Computed values

NbMo2 [P-3m1], (10-10) slab, slab thickness = 3.9 Å
functional: PBEsol
surface energy: 3.09 J/m²

NbNi2Al5 [I4/mmm], (100) slab, slab thickness = 5.9 Å
functional: PBEsol
surface energy: 1.92 J/m²

HfTaB4 [P6/mmm], (11-20) slab, slab thickness = 6.2 Å
functional: r²SCAN
surface energy: 3.00 J/m²

K2NaZnF6 [Fm-3m], (110) slab, slab thickness = 5.9 Å
functional: PBEsol
surface energy: 0.40 J/m²